First-principles data

A (010)-oriented surface of LiMgAsO4 in Pnma, No. 62 (terminated by a half layer of Li, with O beneath, from the bulk band edges) was studied in HSE06, where its ionization potential equals 8.26 eV.

Within r2SCAN+rVV10, a (101)-oriented surface of MgGa2SnAs4 in I-42m, No. 121 (Sn-terminated, with As beneath, from the bulk band edges) is found to have an ionization potential of 5.13 eV.

Within r2SCAN, a (010)-oriented surface of indium orthotantalate (InTaO4) in Pnc2, No. 30 (O-terminated, with O beneath, from the bulk band edges) is found to have an ionization potential of 9.15 eV.

A (001)-oriented surface of ordered Ge0.3125Si0.6875 in P1, No. 1 (Ge-terminated, with Si, Ge and Ge beneath, from the bulk band edges) was studied in HSE06, where its ionization potential equals 4.91 eV.